According to r2SCAN+rVV10 with HSE06 band edges, corundum-structured Al₂O₃(0001) with an Ag(111) overlayer has an electron barrier of 5.30 eV. As measured, Ag on Al2O3 has a Schottky barrier for electrons of 2.71 eV (film, 77 K, 2.5 nm thermally grown AlOx tunnel barrier, Fowler-Nordheim tunnelling onset).
According to r2SCAN+rVV10, Na₂O(111) with an Ir(001) overlayer (remark: this method failed a lab check: a work of adhesion's change between two substrates) has a work of separation of 0.83 J/m², a work of adhesion (at most twice the metal's surface energy) of 0.83 J/m² and a contact angle of 140 degrees.
According to r2SCAN with HSE06 band edges, a largely disordered AlBa gate on ZrO₂, with 2 O/nm² at the interface (remark: a learned potential made the glass; doubtful) has a hole barrier of 4.387 eV.
At the DFT-r2SCAN level, TiCr2 on InAs(110) shows an interface energy of 0.46 J/m².
At the r2SCAN+rVV10 level, TiAl3-type NbGa₃(101)/monoclinic MoTe₂(001) shows a work of separation of 1.02 J/m², a shortest distance across of 2.67 Å and a contact potential of -0.20 eV.
At the r2SCAN with HSE06 band edges level, a CaMg₂ contact on CdS(0001) (remark: this method failed its lab check) shows an electron barrier of -0.76 eV and a hole barrier of 2.93 eV.
According to DFT-r2SCAN, a ScSn₂ contact on InGaAs₂(110) has an interface energy of 0.14 J/m².
At the r2SCAN+rVV10 with HSE06 band edges level, R-3c Ni3C(10-14) on F-43m AlAs(110) (remark: this method failed a lab check: a barrier's change between two metals on one substrate) shows an electron barrier of 0.88 eV and a hole barrier of 1.10 eV.
According to r2SCAN+rVV10, orthorhombic Y₃Ge₅(010)/hexagonal MgTe(112̄0) has a shortest distance across of 2.64 Å and an interface dipole of -0.95 eV.
At the r2SCAN+rVV10 level, cubic Rb₂TeCl₆(110)/tetragonal CuAlS₂(110) shows a work of separation of 0.36 J/m², a shortest distance across of 2.28 Å and an interface dipole of -1.26 eV.
According to r2SCAN+rVV10 with HSE06 band edges, tetragonal ZnGeAs₂(100) with a TaN(101̄0) [P6̄m2] overlayer (remark: this method failed a lab check: a barrier's change between two metals on one substrate) has an electron barrier of 1.11 eV and a hole barrier of -0.09 eV.
At the r2SCAN+rVV10 level, tetragonal MoSi₂(001)/trirutile-type Bi₂MgO₆(100) (remark: this method failed a lab check: work of separation) shows a work of separation of 4.06 J/m².
According to r2SCAN+rVV10, Fm-3m Pt(100) on P21/c HfO2(10-1) (remark: this method failed a lab check: work of separation) has a work of separation of 1.62 J/m².
According to DFT-r2SCAN, a PdIn contact on F-terminated diamond(110) has an interface energy of -3.87 J/m².
At the r2SCAN+rVV10 level, cubic LaSb(100)/hexagonal ZnO(101̄0) (remark: this method failed a lab check: work of separation) shows a work of separation of 1.13 J/m².
According to r2SCAN+rVV10, full-Heusler Co₂MnGe(110)/cubic GaP(110) has a shortest distance across of 2.18 Å and an interface dipole of 0.39 eV.
According to HSE06 + spin-orbit coupling, Zn0.0625Mg0.9375S/ZnSe on GaAs(001) has an electron barrier from the first layer into the second of -0.510 eV, a hole barrier from the first layer into the second of -1.553 eV, a calculated first layer's gap of 4.382 eV and a calculated second layer's gap of 2.318 eV.
According to r2SCAN+rVV10, P3121 Se(10-10) on P4/nmm NdOBr(001) has a work of separation of 0.19 J/m², a shortest distance across of 3.48 Å and an interface dipole of -0.02 eV.
According to r2SCAN+rVV10 with HSE06 band edges, B3 AlSb(110) with a tetragonal Pd₄S(110) overlayer (remark: this method failed a lab check: a barrier's change between two metals on one substrate) has an electron barrier of 1.02 eV and a hole barrier of 0.53 eV.
According to r2SCAN+rVV10, R-3m LaCuO2(01-12) on P4mm BaTiO3(100) has a work of separation of 1.68 J/m², a shortest distance across of 1.85 Å and an interface dipole of -0.81 eV.
According to r2SCAN+rVV10, P42/mnm SnO2(100) on F-43m YPtSb(110) has a work of separation of 1.92 J/m², a shortest distance across of 2.04 Å and an interface dipole of 2.05 eV.
At the DFT-r2SCAN level, amorphous SiO₂/largely crystalline HfO₂ with a mixed oxide layer of 50% Ga and 50% Zr (remark: a learned potential made the glass) shows a threshold shift of 0.006 V, an added thickness of 2.363 Å and an energy per cation from its crystalline oxide of 0.390 eV.
At the r2SCAN with HSE06 band edges level, a CoSi₂ contact on Si(110), with interfacial Zr (remark: this method failed its lab check) shows an electron barrier of 0.46 eV and a hole barrier of 0.66 eV.
At the r2SCAN+rVV10 level, m-LaVO₄(001)/rhombohedral Sb₂Te₃(0001) shows a work of separation of 0.28 J/m², a shortest distance across of 3.01 Å and an interface dipole of 0.11 eV.